First-principles data

[r²SCAN+rVV10] SiH2Cl2 adsorbed on bare amorphous InGaZnO4, coverage 0.86 per nm², intact (remark: one small patch, and a learned potential made the glass; at best metastable, as a reacted form is lower in r2SCAN+rVV10): shortest bond from adsorbate Cl to surface Zn = 2.53 Å, largest change in Si-Cl bond length on adsorption = 0.058 Å, largest change in Si-H bond length on adsorption = -0.012 Å